Computed values

* O/Al(111) at a coverage of 1.2 atoms/nm², recoil ejection of Al from the surface, Al kicked along the outward surface normal with 5.224 eV, bonded by 9 Al-Al and 1 Al-O bonds, 0.76 Å beneath the topmost atom, 0.83 nm² supercell, T = 0 K, single trajectory: r2SCAN molecular dynamics highest force resisting the escape of Al from the surface 1.51 eV/Å, height gained by the aluminum atom at the force maximum 2.58 Å, polar ejection angle θ as the Al clears the surface 30 deg, lateral kinetic energy of the Al atom as it clears the surface 0.09 eV, kinetic energy E$_k$ of the slab as the aluminum atom comes free of the surface 0.22 eV, largest substrate-atom displacement u$_{max}$ at the instant the emitted Al gets clear 0.74 Å